crystal & symmetry & system & theory & remark & net spin magnetisation per cell [μB] & maximum site-projected spin moment [μB] \\
\hline
TiSiC2 & P3m1 & N substituting for C (site 6 of 6), 1 in 24 & DFT-r2SCAN & doubtful & 0.252 & 0.028 \\
CuPt-ordered Ga$_{0.5}$Al$_{0.5}$As & - & neutral gallium antisite on the arsenic site (Ga$_{\mathrm{As}}$) (next to 1 Al and 3 Ga), 64-atom cell & DFT-PBE & doubtful: the moment doesn't fit the electron count, so bands are partly filled on this k-mesh & 1.251 & 0.106 \\
zircon-type yttrium vanadate & - & neutral vanadium vacancy (Vac$_{\mathrm{V}}$), 36-atom cell & DFT-PBE & - & 1 & 0.376 \\
Ga2Al2BP5 & Cm & neutral P vacancy (next to 3 B and 1 Ga), 30-atom cell & DFT-PBE & - & 0.913 & 0.127 \\
beta-trigermanium tetranitride & - & substitutional sulfur on the nitrogen site (S$_{\mathrm{N}}$) (site 1 of 2), 1 in 16 & DFT (LDA) & doubtful & 0.000 & 0.000 \\
orthorhombic ordered Sn$_{0.25}$Si$_{0.75}$O$_2$ & #65 & neutral silicon vacancy (V$_{\mathrm{Si}}$) (site 1 of 2), 24-atom cell & SCAN & - & 3.999 & 0.402 \\
trigonal elemental sulfur & #152 & substitutional bismuth atom (Bi$_{\mathrm{S}}$), 1 in 27 & r²SCAN+D4 & - & 1 & 0.394 \\
α-PbO2-type GeO2 & Pbcn & N substituting for O, 1 in 16 & DFT (LDA) & - & 1 & 0.297 \\
SnGeSi2O8 & Cmm2 & In substituting for Si (site 1 of 2), 1 in 4 & r²SCAN0 & doubtful & 0.500 & 0.185 \\
cristobalite-type boron arsenate & - & neutral boron vacancy (V$_{\mathrm{B}}$), 30-atom cell & DFT-PBE & - & 3 & 0.679 \\
tetragonal NaZnAs & #129 & neutral sodium antisite on the arsenic site (Na$_{\mathrm{As}}$), under +2.25% of biaxial strain in the (001) plane, 24-atom cell & DFT-r2SCAN & doubtful & 0.222 & 0.010 \\
NiO & R-3m & Ga substituting for Ni, 1 in 14 & PBE+U & doubtful: the moment doesn't fit the electron count, so bands are partly filled on this k-mesh & 1.219 & 1.706 \\